NbAsO₅(100) slab (#85), 13.2 Å thick film by r2SCAN meta-GGA => surface energy per unit area 1.14 J/m²
AuCu6Sn5 (Pm), neutral Cu vacancy (next to 2 Cu and 6 Sn), 24-atom cell by r2SCAN+rVV10+SOC => D(E) averaged from about 0.4 eV below to about 0.4 eV above E_F 0.365 states/eV per atom
Pd₆InSb (#123), V_{Sb} (q = 0) center, vs. pure elements, 32 atoms/cell by SCAN+rVV10 (remark: doubtful: it includes the strain energy of another functional's geometry) => ΔE_f 3.77 eV
Co₆PdNi (#156), Cu_{Co} center (site 5 of 6), x_Cu = 4.17% by r2SCAN meta-GGA => D(E) averaged from about 0.4 eV below to about 0.4 eV above E_F 0.785 states/eV per atom, spin polarisation near the Fermi level -66.89 %, total spin moment per cell 46.21 Bohr magnetons, maximum atom-resolved spin moment 2.057 Bohr magnetons
Fe₂Ir₅Ni₂, (001) slab, thickness ≈ 11 Å, indices referred to the ordered cell, Ru substituted for the outermost Fe by HSE06 hybrid DFT => D(E) averaged from about 0.2 eV below to about 0.2 eV above E_F 0.591 states/eV per atom, spin polarisation near the Fermi level 2.31 %, maximum atom-resolved spin moment 3.459 Bohr magnetons
Ba₂Ag (#139) by r2SCAN+rVV10 (remark: doubtful: it includes the strain energy of another functional's geometry) => formation energy -0.17 eV atom⁻¹
LiFeAl2O6 (C2/m), (010) surface, 12.6 Å film by HSE06 hybrid DFT (remark: not the ground state) => nearest-neighbor distance averaged over all atoms 1.847 Å, slab thickness between the outermost nuclei 11.11 Å, minimum interatomic distance 1.757 Å
Ni3Si (I4/mmm) by r2SCAN+rVV10 => volume per atom 10.4 Å3/atom
HfTa₃Si₂ (#42) by PET-OMAD-S (machine-learned potential) (remark: without LO-TO splitting) => highest-frequency Γ mode without LO–TO splitting 391 cm⁻¹
L10 NiFe, In_{Ni} center, 1-in-16 replacement by PBEsol+DMFT => largest screened d-shell local moment in the paramagnetic phase 2.224 Bohr magnetons, maximum instantaneous local moment of a d shell 2.569 Bohr magnetons
Sc₂Te₃(112̄0) slab (#148), 7.0 Å thick film by EV93 => CBM depth below vacuum 4.13 eV
YAu₈Al₄ (#12), Cᵢ (q = 0) center, 26-atom host supercell by r2SCAN meta-GGA => largest displacement magnitude among host-lattice atoms 0.524 Å